DFT results

Within WC, a tellurium-on-selenium substitution (Te_Se) in Cd2OSe in Pnma (12.5% Te-doped) is found to have a calculated energy separation between the highest filled and lowest empty states of 0.000 eV.

AlIn4GaSe6 in Cm was studied in r2SCAN+D3(BJ), where its directional harmonic mean hole mass ⟨1/mh*⟩⁻¹ equals 0.291 m_0 and its energy of mixing ΔE_mix (reference states: In5GaSe6 and Al5GaSe6, both in space group Cm) equals -0.921 meV per atom.

Within r2SCAN+rVV10, Mg6IrBi2 in P31m is found to have a DOS within ~0.4 eV of EF of 0.352 states/eV per atom.

A neutral oxygen vacancy (V_O) (site 2 of 3) in Sr3CaFe4O12 in P4/mmm (calculated in a cell of 40 atoms) was studied in r2SCAN (remark: doubtful), where its net spin magnetisation per cell equals 31.97 Bohr magnetons.

6R-TaSe2 was studied in HSE12s, where its DOS within ~0.4 eV of EF equals 0.473 states/eV per atom.

the CsPbBr3(100) surface in Cmcm (6.7 Å thick) was studied in HISS+SOC, where its calculated bandgap energy equals 1.68 eV.

The (001) surface of TiMnO4 in P2/c (9.7 Å film) was studied in HISS (remark: not the ground state), where its calculated bandgap energy equals 3.08 eV.

the YScAg4(100) surface in Cmmm (7.6 Å thick) was studied in HSE06, where its E_vac − EF equals 3.74 eV.

YbIr2 in Fd-3m was studied in r2SCAN, where its DOS within ~0.4 eV of EF equals 0.805 states/eV per atom.

Within PBEsol, a slab cut parallel to the (101) plane of NbPd (~9 Å slab cut parallel to {111} of the cubic parent structure, with Cd occupying the outermost Nb sites) is found to have an E_vac − EF of 4.37 eV.

Within r2SCAN, a cesium-on-rubidium substitution (Cs_Rb) in RbHS in R3m (substitution level 1/12) is found to have a lattice parameter along the a axis of 5.242 angstrom, a lattice parameter c of 10.19 angstrom, an average nearest-neighbor distance at the 3-coordinate dopant site of 3.127 angstrom and a relative change in mean atomic volume of 1.479 %.

A neutral oxygen interstitial (O_i) in Ag5InF8 in I-4 (calculated in a cell of 28 atoms) was studied in HLE17, where its net spin magnetisation per cell equals 2.001 Bohr magnetons and its largest on-site spin moment equals 1.039 Bohr magnetons.

Within WC, Ni2Cu3Ag3Al2 in Pm is found to have a DOS within ~0.4 eV of EF of 0.637 states/eV per atom, a spin polarization ratio near the Fermi energy of -17.17 %, a largest on-site spin moment of 0.237 Bohr magnetons and an energy of mixing ΔE_mix (reference states: NiCu3Al and NiAg3Al, both in space group R3m) of 34.91 meV per atom.

Mg3SiGe in Pmc21 was studied in AM05, where its DOS within ~0.4 eV of EF equals 0.296 states/eV per atom.

BaPd2Al5 in Immm was studied in HSE06, where its calculated bandgap energy equals 0.00 eV.

Y2RhAl8 in P4/mmm was studied in rev-vdW-DF2, where its DOS within ~0.4 eV of EF equals 0.311 states/eV per atom.

MgSc6Sn in P-6m2 was studied in HISS, where its calculated bandgap energy equals 0.00 eV.

A neutral selenium vacancy (V_Se) (site 4 of 7) in CdZn6Se7 in R3m (pure-element reservoirs, 42-atom supercell) was studied in PET-MAD-S 1.6+D3(BJ) (machine-learned potential), where its formation energy E_f equals 3.93 eV.

Ga3Al3N4P2 in P-4m2 was studied in HSE12, where its calculated largest eigenvalue gap in the neighborhood of the Fermi level equals 1.615 eV and its calculated energy separation between the highest filled and lowest empty states equals 1.615 eV.

An isolated sheet of Bi2Te3 in Pnma (1L) was studied in LDA, where its E_vac − E_CBM equals 4.46 eV. When Bi2Te3 (R-3m) is measured, the electron affinity is 5.2 eV.

Within PBEsol, a neutral hafnium vacancy (V_Hf) (site 1 of 2) in Hf4AlC2Te in P-6m2 (pure-element reservoirs, 32-atom supercell) is found to have a formation energy E_f of 3.93 eV.

the P4N6O(010) surface in Pnnm (6.9 Å thick) was studied in AM05, where its calculated minimum direct band gap equals 2.571 eV.

Within PBEsol, Zr2GaC in R-3m is found to have an E_form of -0.80 eV atom⁻¹.

the MgGa2(110) surface in I4/mmm (10.7 Å thick) was studied in GAM, where its DOS within ~0.2 eV of EF equals 0.405 states/eV per atom.

SrY2Te4 in P2/m was studied in HSE06, where its calculated largest eigenvalue gap in the neighborhood of the Fermi level equals 1.409 eV and its calculated energy separation between the highest filled and lowest empty states equals 1.409 eV.

Within r2SCAN, Hg substituting for Ag in Rb2AgBr3 in Pnma (1 in 8) is found to have a lattice parameter along the a axis of 9.628 angstrom, a length of lattice vector b of 4.726 angstrom, a lattice parameter c of 18.78 angstrom, an average nearest-neighbor distance at the 4-coordinate dopant site of 2.923 angstrom and a relative change in mean atomic volume of 1.097 %.

Within r2SCAN, the (110) surface of V5W4Ru in P4/mmm (8.6 Å film) is found to have a mean nearest-neighbour distance of 2.565 angstrom, a slab thickness between the outermost nuclei of 6.444 angstrom and a shortest interatomic distance of 2.442 angstrom.

Within r2SCAN, Ti5InBi2 in C2/c is found to have a DOS within ~0.4 eV of EF of 0.911 states/eV per atom.

Within r2SCAN, BeZn3Se2S2 in Cmm2 is found to have a bulk modulus B0 of 75 GPa.

A neutral yttrium vacancy (V_Y) (14-fold site) in Y3Si in Pnma (calculated in a cell of 32 atoms) was studied in HSEsol, where its DOS within ~0.4 eV of EF equals 0.909 states/eV per atom.

A barium-on-lanthanum substitution (Ba_La) (site 2 of 2) in alpha-La2W2O9 (substitution level 1/4) was studied in SOGGA, where its calculated largest eigenvalue gap in the neighborhood of the Fermi level equals 2.666 eV and its calculated energy separation between the highest filled and lowest empty states equals 0.594 eV.

VMo in Pm-3m was studied in vdW-DF3-opt2, where its elastic stiffness c44 equals 53.11 GPa, its Poisson's ratio (Voigt–Reuss–Hill average) equals 0.357, its polycrystalline longitudinal elastic wave velocity vl equals 6.249 km s⁻¹, its vt (polycrystal) equals 2.950 km s⁻¹ and its Debye temperature (elastic) equals 408.4 K.